| Compound | Symmetry | Theory | Remark | Result |
|---|---|---|---|---|
| rhombohedral Sc2In2YN5 | R3m, no. 160 | PBEsol | - | electron effective mass 0.55 mₑ |
| RhCu2Al4 | Cmmm | LDA | without LO-TO splitting | ω_max(Γ) 384 cm-1 |